DFT-LDA run on NbV2Si (Ama2) finished: N(E) within ~0.2 eV of EF = 1.358 states/eV per atom
HISS run on V4Cu (Fmmm), 12 GPa finished: N(E) within ~0.2 eV of EF = 0.707 states/eV per atom
DFT (r2SCAN) run on Zr2Ta3Cr (R-3m), +1.2% [1-100] uniaxial strain finished: N(E) within ~0.2 eV of EF = 1.365 states/eV per atom, energy difference ΔE with respect to the unstrained lattice = 1.154 meV/atom, uniaxial tensile stress (negative in compression) = 1.788 GPa
DFT (PBEsol) run on TiRh7 (Fm-3m), (110)-plane biaxial strain: -1% (remark: doubtful: the k-mesh, or the interpolation on it, may be too coarse) finished: N(E) within ~0.2 eV of EF = 0.837 states/eV per atom
DFT (r2SCAN) run on PdIn (P6/mmm) finished: N(E) within ~0.2 eV of EF = 0.405 states/eV per atom, ΔE relative to the CsCl-type structure = 14.95 meV/atom
rev-vdW-DF2 run on WO2 (I4_1/amd) (remark: doubtful) finished: N(E) within ~0.2 eV of EF = 0.288 states/eV per atom, relative total energy (R3m phase taken as zero) = 133.3 meV/atom
DFT (PBEsol) run on HfPt3Zn2 (P4/mmm), in the unit cell of VPt3Zn2 finished: N(E) within ~0.2 eV of EF = 0.370 states/eV per atom
LDA (VWN) run on WTiS2Se2 (P-6m2), (0001)-plane biaxial strain: +2.4% (remark: doubtful: the average over energy may be far from the value at the Fermi level itself, and can even change the other way) finished: N(E) within ~0.2 eV of EF = 0.489 states/eV per atom
vdW-DF-cx run on NbSnS2Se2 (P-3m1), (0001)-plane biaxial strain: -0.5% finished: N(E) within ~0.2 eV of EF = 0.373 states/eV per atom
hybrid DFT (HSE06) run on W3Mo4 (I4/mmm) (remark: doubtful) finished: N(E) within ~0.2 eV of EF = 0.432 states/eV per atom
DFT (PBEsol) run on HgZn5 (P-62m) finished: N(E) within ~0.2 eV of EF = 0.304 states/eV per atom
DFT-LDA run on Mo2GeSe6 (C2/m), on the lattice of Mo2PtSe6 finished: N(E) within ~0.2 eV of EF = 0.317 states/eV per atom